DFT results

PBEsol on HSE06 geometries predicts that the complex formed by zirconium substituting for aluminum and zinc substituting for aluminum in aluminum nitride (AlN) (charge +1, spin 1/2, about Cs symmetry, nucleus: Al with 4 N at 1.87 to 1.90 Å, 1.9 Å from the atom with the most spin) (remark: the isotropic part lacks core polarization) has a ²⁷Al isotropic hyperfine coupling constant of -15.6 MHz and an axial part b of the aluminum-27 hyperfine interaction (A∥ = A_iso + 2b) of 0.69 MHz.
PBEsol on HSE06 geometries predicts that the complex formed by zinc substituting for aluminum and zinc substituting for aluminum in α-alumina (charge -1, spin 1/2, about C1 symmetry, nucleus: Al with 6 O at 1.86 to 1.97 Å, 1.86 Å from the atom with the most spin) (remark: HSE06, which gave the structure, may spread the hole too far; the isotropic part lacks core polarization) has a ²⁷Al isotropic hyperfine coupling constant of -8.23 MHz and an axial part b of the aluminum-27 hyperfine interaction (A∥ = A_iso + 2b) of 0.51 MHz.